Calculated properties

We ran DFT-PBEsol on a neutral vacancy on the Ge sublattice (V_Ge) (site 1 of 6) in SnGe₆ (space group R3̄m) (42-atom supercell, Ge-rich conditions) and found that its defect formation energy is 0.98 eV.